First-principles data

Hg₆STe₅ in P-4m2, no. 115 was studied in r²SCAN, where its E_form equals -0.18 eV/atom.
AlB2N3 in Cmc21 was studied in AM05 (remark: doubtful), where its harmonic mean of the directional hole effective masses equals 1.138 m0.
Within PBEsol, PdCoOS in R3m is found to have a mean atomic volume of 12.5 A^3/atom.
Ga₄NPAs₂ in R3m, no. 160 was studied in r²SCAN, where its cell length a equals 3.786 Å, its cell length c equals 37.09 Å, its crystallographic density D_x equals 5.125 g/cm^3 and its mean nearest-neighbour distance equals 2.242 Å.
Within LDA, InTe in Fm-3m (-1% biaxial strain in the (001) plane) (remark: without LO-TO splitting) is found to have a top zone-centre optical mode of 104 cm^-1.
Within LDA, TaMoGeSi₃ in Amm2, no. 38 is found to have an electronic density of states near the Fermi level (within about 0.2 eV) of 0.271 states/eV per atom.
ScMo₂Cr in P2/m, no. 10 (+1% biaxial strain in the (100) plane) was studied in MACE-MPA-0 (machine-learned potential), where its ΔE vs. the undeformed cell equals 2.099 meV atom⁻¹ and its mean in-plane stress σ_∥ (positive = tensile) equals 2.112 GPa.
TiWO₅ in Pmc2₁, no. 26 was studied in PBEsol, where its mean atomic volume equals 16.0 A^3/atom.
Within PBE, LiGdOS in P4/nmm, no. 129 (+0.5% biaxial strain in the (001) plane) is found to have a cell length a of 3.899 Å, a cell length c of 8.591 Å, a crystallographic density D_x of 5.397 g/cm^3, a mean nearest-neighbour distance of 2.352 Å, a shortest S nearest-neighbour distance of 2.433 Å and a longest S bond length in the first coordination shell of 2.433 Å.
Pb₅S₃Se₂ in R-3m, no. 166 (+4.5% biaxial strain in the (0001) plane) was studied in RPBE, where its ΔE vs. the undeformed cell equals 25.21 meV atom⁻¹ and its mean in-plane stress σ_∥ (positive = tensile) equals 2.971 GPa.
BaTiTe2H2 in Pmm2 (+0.75% biaxial strain in the (100) plane) was studied in HSE03, where its calculated E_g (direct) equals 0.471 eV.
Within PBE, ScIn₂GaN₄ in P3m1, no. 156 (+2.4% biaxial strain in the (0001) plane, other dimensions held) is found to have a harmonic mean of the directional hole effective masses of 0.337 m0, a ΔE vs. the undeformed cell of 15.21 meV atom⁻¹ and a mean in-plane stress σ_∥ (positive = tensile) of 6.764 GPa.
Within PBEsol, Sc2TaNbO8 in P1 is found to have an E_form of -3.21 eV/atom.
Ni3Ag3Al2 in Pmm2 (+2% biaxial strain in the (001) plane, other dimensions held) was studied in PBE, where its electronic density of states near the Fermi level (within about 0.2 eV) equals 0.601 states/eV per atom, its ΔE vs. the undeformed cell equals 9.465 meV atom⁻¹ and its mean in-plane stress σ_∥ (positive = tensile) equals 5.154 GPa.
Within PET-OMat-S (machine-learned potential), Sn₃Si in P3m1, no. 156 is found to have a lowest ω_opt(Γ) (< 0 if imaginary) of 36.56 cm^-1.
Within LDA, Ba2TiSnO6 in Fm-3m is found to have a mean atomic volume of 13.0 A^3/atom.
Within PET-MAD-S 1.6 (machine-learned potential), SiGe in R3m is found to have a mean atomic volume of 21.4 A^3/atom.
Measurements on MgO (halite structure, Fm-3m) find a density of 3.581 g/cm³ (calculated from X-ray cell). magnesia in P4₂/mnm, no. 136 was studied in PBEsol, where its crystallographic density D_x equals 2.697 g/cm^3, its mean nearest-neighbour distance equals 1.954 Å, its cell length a equals 5.506 Å, its cell length c equals 3.275 Å and its avg. NN distance at the Mg site (4 neighbors) equals 1.976 Å.
Within rev-vdW-DF2, CrPtTe₄ in P2/m, no. 10 is found to have a mean atomic volume of 25.5 A^3/atom.
Y₂ScInN₄ in R3m, no. 160 (-4.5% biaxial strain in the (0001) plane) was studied in PBE, where its strain along the (0001) plane normal equals 2.370 %.
InB6N7 in Fmm2 was studied in LDA, where its conduction-band effective mass equals 0.50 m0.
Within PBE0, lithium manganese orthosilicate in Fmm2, no. 42 is found to have a highest spin magnetic moment among all atomic sites of 4.501 μ_B.
Within MACE-MPA-0 (machine-learned potential), Ga₄C in R-3m, no. 166 (+1% biaxial strain in the (0001) plane) is found to have a ΔE vs. the undeformed cell of 0.683 meV atom⁻¹ and a mean in-plane stress σ_∥ (positive = tensile) of 0.560 GPa.
Within rigid-ion Morse (force field), Ba₂ZrTiO₆ in P4mm, no. 99 (remark: doubtful) is found to have a mean atomic volume of 13.8 A^3/atom.
Within AM05, Mg2Zn3O5 in Cm (-0.5% biaxial strain in the (001) plane) is found to have a conduction-band effective mass of 0.25 m0.
Zn2SeTe in R3m was studied in PBEsol, where its C33 equals 104.5 GPa, its C44 equals 22.69 GPa, its Poisson's ratio ν_H in the Hill approximation equals 0.302, its speed of sound (longitudinal, polycrystalline) equals 4.042 km/s, its isotropic aggregate V_S equals 2.153 km/s and its Debye temperature from elastic wave velocities equals 244.5 K.
Within PBEsol, In₂AlAsSb₂ in I-4m2, no. 119 is found to have a mean atomic volume of 30.6 A^3/atom.
Within PBE, hcp Fe in P63/mmc (+3% uniaxial strain along [11-20]) (remark: doubtful) is found to have an electronic density of states near the Fermi level (within about 0.2 eV) of 1.304 states/eV per atom, an average Fermi velocity of 3.494 10⁵ m/s, a ΔE vs. the undeformed cell of 12.14 meV atom⁻¹ and an applied uniaxial stress (σ > 0 for tension) of 12.33 GPa.
Within MS2, NiSc in Pm-3m (+1.5% biaxial strain in the (001) plane) is found to have an average Fermi velocity of 6.120 10⁵ m/s.
Within r²SCAN, Ba₂FeSnO₆ in P4/mmm, no. 123 is found to have a calculated energy band gap of 0.00 eV.
CuAu-ordered GaAlAs₂ in P-4m2, no. 115 was studied in PBE, where its mean atomic volume equals 23.6 A^3/atom.
Within r²SCAN, AgAlS2 in P3m1 (+2% uniaxial strain along [1-100]) (remark: doubtful) is found to have a conduction-band effective mass of 0.22 m0.